Computed values

gaseous ZrBr(NMe2)3; PBE0-D3(BJ); Zr-Br bond distance, center to ligand: 2.574 Å; Zr-N bond distance, center to ligand: 2.019 Å; IAO atomic charge at the Zr centre: 1.29 e; Bader partial charge on the Zr centre: 2.33 e